Calculations on TiCoRh (P2/c) with PBEsol (remark: doubtful) yield a magnetic moment of 0.0 μ_B/atom.